formula; space group; method; theoretical VBM–CBM gap [eV]
Mg6AsPN2; Pmn2_1; HSE06; 2.32